Calculated properties

Ta-Ni-Sn compound TaNi6Sn in P4/mmm | HSE06 | density of states within about 0.2 eV of the Fermi level: 0.409 states/eV per atom